Calculated properties

Ge2Te2Se in Cmc21 by HSE → computed bandgap energy 0.00 eV